compound & space group & case & method & remark & result \\
\hline
4H-silicon carbide & P6$_3$mc, No. 186 & gallium-for-silicon substitution ($\mathrm{Ga_{Si}}$), 4H host, defect with net charge -1 on the hexagonal silicon lattice site & DFT (r2SCAN) & - & d_Ga–C (3 nearest C) 1.99 Å; Ga–C stretching force constant for the 3 nearest C neighbors 8.5 eV/Å²; Ga–C distance (4th nearest C atom) 2.00 Å; bond-stretching force constant k between Ga and its 4th closest C atom 7.9 eV/Å² \\
hydroxylated monoclinic ZrO2(-111), with 4.5 bridging OH per nm² & - & reaction MoCl5 → MoCl4* + Cl* at a full inhibitor layer of acetylacetone (enol) (bound by Hacac + OH* → C5H7O2* + H2O; 3.0 per nm²), less one molecule per cell,, 1.33 nm² cell & rev-vdW-DF2//r2SCAN+rVV10 & not checked against measurements; the reference layer relaxed to a lower form & ΔE$_{rxn}$ (separated reactants → adsorbed products) -1.52 eV \\
bare Cu(100) & - & ordered monolayer of the phosphonic acid C8H19O3P (R-PO(OH)2 → RPO3H* + ½ H2, R = octyl), 5.26 molecules per nm², 2 per cell & BEEF-vdW on rev-vdW-DF2 geometries & not checked against measurements & work function of the bare surface 4.74 eV \\
reduced-density amorphous InGaZnO$_4$ (ρ = 5.24 g cm⁻³) & - & O atom (bonded to 1 In, 2 Ga and 1 Zn; to 1 In and 2 Ga without the defect; 2.95 Å from the defect) at an O vacancy holding one H (charge -1; as H on metal; the missing O was bonded to 2 In and 1 Zn; nearest metals In at 1.6 Å, In at 1.8 Å, Zn at 2.2 Å, Zn at 2.6 Å and In at 3.4 Å) & LAK on r2SCAN geometries & such values missed their lab check; a learned potential made the glass; metals trap two of the electrons, and in HSE06 such forms are almost never as stable as charge +1 & ¹⁷O quadrupole coupling C_Q (eQV_zz/h) -3.12 MHz \\
aluminum nitride & - & lithium interstitial defect ($\mathrm{Li_{i}}$), direction-averaged, defect charge +1, carrier-phonon scattering not included & HSE06 (partly with r2SCAN force constants) + T-matrix and Boltzmann transport & the same calculation in r2SCAN missed its lab check on dopants that give free carriers; the defect's scattering is probably a little low & lattice thermal conductivity at 300 K for a defect concentration of 1 × 10¹⁷ cm⁻³ 340 W m-1 K-1; phononic thermal conductivity at 300 K with 1 × 10¹⁸ defects per cubic centimeter 338 W m-1 K-1; phonon thermal conductivity at 300 K and a defect density of 1 × 10¹⁹ cm⁻³ 322 W m-1 K-1; κ$_{ph}$ (T = 300 K, N$_{def}$ = 1 × 10²⁰ cm⁻³) 241 W m-1 K-1; κ$_L$ at 300 K with 1 × 10²¹ defects/cm³ 121 W m-1 K-1 \\
β-ZrF$_4$(100) with one ZrF$_4$ adunit & - & reaction Zr* + F* + HNMe2(g) → Zr(NMe2)* + HF(g) at the added Zr atom (originally bonded to 6 F), 1.54 nm² surface cell & ωB97M-V//r2SCAN+rVV10 & not checked against measurements & reaction energy of ligand uptake 0.78 eV \\
amorphous In-Ga-Zn oxide (In:Ga:Zn = 4:2:3) & - & O atom (bonded to 2 In and 1 Ga at 1.82 to 2.13 Å), defect-free, quenched sample 1 & DFT (r2SCAN) & such values missed their lab check; a learned potential made the glass & ¹⁷O quadrupole coupling C_Q (eQV_zz/h) 4.91 MHz; asymmetry parameter η of the electric field gradient tensor 0.31 \\
substitutional Sb at the Ti site 1.0 Å below the Si-terminated C54-TiSi$_2$(111) surface & - & antimony atom shifts off its nominal site on relaxing, crystal axes a < b < c & BEEF-vdW on rescaled rev-vdW-DF2 geometries & the same calculation in rev-vdW-DF2 missed its lab check on pure metals; the clean surface is partly reconstructed & Sb-on-Ti defect formation energy E$_f$ (chemical potentials: gas-phase SbH$_3$ − 3/2 H$_2$ for Sb, elemental solid for Ti) 0.70 eV; segregation energy relative to the equivalent site 4.7 Å below the surface (negative if this site is favored) -3.12 eV \\
a-HfO$_2$ (6.7 OH/nm²) & - & TiCl4 adsorbed, 1.19 nm² supercell & transition-state theory on HSE06-D3(BJ)//r2SCAN+rVV10 & not checked against measurements; includes a surface proton's move; one patch of a glass that a learned potential made; the adsorbed molecule has a nearly broken bond & Arrhenius E$_a$ for molecular desorption at 250 °C 2.32 eV; log10(k$_{des}$/s⁻¹) for molecular desorption at 150 °C -9.4; log10(k$_{des}$/s⁻¹) for molecular desorption at 250 °C -4.1; log10(k$_{des}$/s⁻¹) for molecular desorption at 350 °C -0.5; log10(k$_{des}$/s⁻¹) for molecular desorption at 450 °C 2.1 \\
zincblende SiGe & - & carbon interstitial defect ($\mathrm{C_{i}}$), ordered alloy, charge state 0 & DFT (r2SCAN) & such values missed their lab check; one k-point can split like atoms by about 0.3 eV & initial-state Ge 2p core-level shift ΔE$_B$ with respect to the perfect crystal for the atom at 1.9 Å from the defect centre 0.30 eV; Ge 2p ΔBE (initial state, defective minus perfect crystal, 4-atom average at 3.3 Å from the defect center) -0.25 eV; Ge 2p ΔBE (initial state, defective minus perfect crystal, 2-atom average at 3.8 Å from the defect center) 0.23 eV; initial-state Ge 2p core-level shift ΔE$_B$ with respect to the perfect crystal for the atom at 4.0 Å from the defect centre 0.12 eV; initial-state Ge 2p core-level shift ΔE$_B$ with respect to the perfect crystal for the atom at 4.1 Å from the defect centre 0.13 eV \\
reaction Mo(CH2CHCH2)Cp(CO)* → Mo(CH2CHCH2)(CO)* + (Cp)* on Mo(321) & - & - & harmonic transition-state theory on RPBE//rev-vdW-DF2 & the saddle is mainly another motion than the bond's breaking & log10 of the forward rate constant in s⁻¹ at 200 °C 11.1; log10 of the forward rate constant in s⁻¹ at 300 °C 11.4; log10 of the forward rate constant in s⁻¹ at 400 °C 11.6; log10 k$_b$ (s⁻¹ per site, unit coverages) at 300 °C 2.0 \\
CH3 adsorbed on Ru(0001), with a quarter layer of O in hcp hollows (2×2) & - & coverage 0.99 per nm², intact & rev-vdW-DF2 & - & shortest adsorbate–surface C–Ru distance 2.30 Å \\